Simulation summary

aqueous-phase reaction of OH⁻ with Ge(GeH3)3-GeH3 (Ge cluster model) that breaks the Ge-Ge bond, 3 further explicit waters, etchant at 1 mol/L, direct path with no adduct by LC-ωPBE-D3(BJ)/SMD//B3LYP-D4 (remark: this method missed its lab check) => ΔG_RC relative to isolated reactants (T = 25 °C) 28.3 kJ/mol, Gibbs free energy of TS1 (Ge–O formation, Ge–Ge cleavage and H transfer) relative to the separated reactants at 25 °C 112.3 kJ/mol, Gibbs free energy of the intermediate (bond cleaved, new group on the central atom) relative to the separated reactants at 25 °C 114.2 kJ/mol, G(TS2) − G(separated reactants) for H transfer at 25 °C 132.0 kJ/mol, ΔG_PC relative to isolated reactants (T = 25 °C) 49.8 kJ/mol